DFT results

Task: estimate the DFT-PBEsol result for carbon at the Σ5 (210)[001] symmetric tilt grain boundary in bcc tungsten (solute concentration at the boundary of 1 atom/0.90 nm²) (remark: only its sign in r2SCAN was checked against measurements).
Answer: Rice-Wang strengthening energy per solute atom (positive = strengthening, negative = embrittling), solute in its most stable site on either fracture surface -0.46 eV